When Mo3VSe3Te5 [P3m1] is calculated with r2SCAN+rVV10, the average volume per atom is 23.8 Å^3/atom. When Sc2Ni6B [Fm-3m] is calculated with LDA, the enthalpy of formation is -0.56 eV per atom. We ran PBEsol on CsRb2AsO4 [I-42m] and found that its enthalpy of formation is -1.69 eV per atom. When V3Nb3Ge2Si [P-62m] (no spin) is calculated with r²SCAN, the a is 6.794 angstrom, the lattice parameter c is 3.395 angstrom, the density ρ is 7.400 g/cm^3 and the average nearest-neighbor distance is 2.541 angstrom. We ran PBEsol on CsRbRhCl4Br2 [I-4m2] and found that its magnetic moment per atom is 0.11 μB/atom. When Cu2MoCl6 [R-3] ((0001)-plane biaxial strain: -1.5%) is calculated with r2SCAN+D3(BJ), the average volume per atom is 21.0 Å^3/atom. We ran PBEsol on Mn2Ga2Si [P-3m1] ((0001)-plane biaxial strain: -2%) and found that its a is 3.917 angstrom, its lattice parameter c is 5.017 angstrom, its density ρ is 6.909 g/cm^3, its average nearest-neighbor distance is 2.390 angstrom, its min. Si–1NN distance is 2.333 angstrom and its longest Si–X distance (X = first-shell neighbor) is 2.333 angstrom. When ordered EuAu5Al0.5Ga0.5 [P-4m2] (keeping the Ca2Au10AlGa lattice) is calculated with r²SCAN, the reflectance at 589 nm is 57.98 %, the real refractive index (589 nm) is 2.517, the extinction coefficient at 589 nm is 3.405, the real refractive index (193 nm) is 1.405 and the extinction coefficient at 193 nm is 1.564. When ordered Sc0.6In0.2Ga0.2N [Imm2] ((001)-plane biaxial strain: -3%) is calculated with HSE06, the average volume per atom is 10.8 Å^3/atom. When C6H22F4N2Sn [P-1] is calculated with PET-MAD-S 1.6+D3(BJ) (machine-learned potential), the lowest ω_opt(Γ) (< 0 if imaginary) is 53.92 cm⁻¹. When Co4PtMn3 [R3m] is calculated with MACE-MPA-0 (machine-learned potential), the enthalpy of formation is 0.09 eV per atom. When BaMgAg2P2O8 [P-3] is calculated with r²SCAN, the stiffness matrix element C33 is 127.8 GPa, the stiffness matrix element C44 is 41.66 GPa, the Poisson's ratio ν_H in the Hill approximation is 0.302, the v_L (polycrystal) is 5.489 km/s, the speed of sound (shear waves, polycrystal) is 2.923 km/s and the elastic Debye temperature θ_D is 418.7 K. We ran r²SCAN on NaSbO3 [Cmcm] (+2% uniaxial strain along [010]) and found that its strain energy is 4.033 meV/atom and its σ (uniaxial, tension positive) is 5.511 GPa. When La2Pd4Al3Si [P-4m2] is calculated with optB86b-vdW (remark: doubtful), the density of states N(E) averaged over approximately E_F ± 0.2 eV is 0.629 states/eV per atom. When GaPd6Te [P4/mmm] is calculated with LDA, the enthalpy of formation is -0.35 eV per atom. We ran optPBE-vdW on W8Co [I4/mmm] and found that its magnetic moment per atom is 0.22 μB/atom. We ran r²SCAN on B2 RuGa [Pm-3m] ((001)-plane biaxial strain: +0.75%) (remark: doubtful: the result may have an error that comes from the set-up or the analysis; without LO-TO splitting) and found that its maximum zone-center phonon frequency (no LO-TO splitting) is 214 cm⁻¹. We ran r2SCAN+D3(BJ) on C6H5FN2O2 [P21/c] (remark: doubtful) and found that its conduction-band effective mass is 3.05 mₑ. When NbTa2Fe3 [P4/mmm] is calculated with mBEEF, the enthalpy of formation is -0.14 eV per atom. We ran r2SCAN+rVV10 on ZrWSe2Te2 [P-3m1] and found that its density ρ is 7.574 g/cm^3, its average nearest-neighbor distance is 2.726 angstrom, its a is 3.657 angstrom, its lattice parameter c is 13.03 angstrom and its W-site bond length averaged over the 6 nearest neighbours is 2.592 angstrom. We ran r²SCAN on VCu5 [Cmmm] and found that its magnetic moment per atom is 0.45 μB/atom. When Ba2Pd3P3 [Immm] is calculated with MACE-MPA-0 (machine-learned potential), the average volume per atom is 21.0 Å^3/atom. We ran HSEsol on Cu2CdSnTe4 [I-42m] and found that its computed electronic band gap is 0.58 eV. We ran mBEEF on Nb2V3Mo [R-3m] ((0001)-plane biaxial strain: -1%) and found that its average volume per atom is 15.2 Å^3/atom.